W on Mo's site in a stack of monoclinic HfO2(010) between Mo(110) electrodes with 5.6 more O per nm² (in the electrode's outer plane at interface 1, at a site bonded to 9 Mo + 2 O, 9.4×10¹³ per cm²) was studied in LAK (remark: one site in one model), where its net Bader charge of the W atom equals 0.41 e.